First-principles data

PBE0-D3(BJ)/SMD//B3LYP-D4 with no outer waters gives the aqueous equilibrium [Fe(H2O)6]³⁺ + C2H4NO2⁻ ⇌ [Fe(C2H5NO2)(OH)(H2O)4]²⁺ + H2O (ligand, in any protonation state: glycinate) (remark: the same calculation in ωB97M-V/SMD missed its lab check; the method's mean absolute error on like measurements is 8.8 log units) a common logarithm of the equilibrium binding constant at 25 °C of 25.6. ωB97M-V/SMD//B3LYP-D4 with no outer waters predicts that the formation of the neutral complex [Sr(C6H4O2)(H2O)6] from [Sr(H2O)9]²⁺ and C6H4O2²⁻ with release of 3 H2O in aqueous solution (ligand, in any protonation state: catecholate) (remark: this method missed its lab check; the method's mean absolute error on like measurements is 8.1 log units) has a common logarithm of the equilibrium binding constant at 25 °C of 12.8 and a standard-state reaction Gibbs free energy (25 °C) of -72.8 kJ mol⁻¹. ωB97M-V/SMD//B3LYP-D4 with 12 explicit outer waters predicts that the reaction [Cu(C2H8N2)(H2O)3]²⁺ + C2H8N2 ⇌ [Cu(C2H8N2)2(H2O)]²⁺ + 2 H2O in aqueous solution (ligand, in any protonation state: ethylenediamine) (remark: this method missed its lab check; the method's mean absolute error on like measurements is 1.8 log units; a structure keeps a stray imaginary mode) has a common logarithm of the equilibrium binding constant at 25 °C of 12.0 and a standard-state reaction Gibbs free energy (25 °C) of -68.7 kJ mol⁻¹. ωB97M-V/SMD//B3LYP-D4 with 12 explicit outer waters gives the aqueous complexation reaction [Co(NH3)(H2O)5]3+ + NH3 = [Co(NH3)2(H2O)4]3+ + H2O (remark: this method missed its lab check; the method's mean absolute error on like measurements is 1.8 log units) a common logarithm of the equilibrium binding constant at 25 °C of 8.8 and a standard-state reaction Gibbs free energy (25 °C) of -50.1 kJ mol⁻¹.